First-principles data

Compound, Case, Theory, Remark, Nuclear quadrupole interaction constant C_Q(¹¹⁵In) [MHz], Asymmetry parameter η of the electric field gradient tensor
amorphous In-Ga-Zn-O (In:Ga:Zn = 1:3:6), "In atom (bonded to 6 O; to 5 O without the defect; 3.95 Å from the defect) at an O vacancy holding one H (charge -1; as H on metal; the missing O was bonded to 1 In and 2 Zn; nearest metals Zn at 1.8 Å, In at 2.1 Å, Zn at 2.8 Å, Zn at 2.8 Å and Zn at 3.0 Å)", DFT-r2SCAN, "such values missed their lab check, which had only other elements; a learned potential made the glass; it may ionize in a larger cell; metals trap two of the electrons, and in HSE06 such forms are almost never as stable as charge +1", 259, 0.40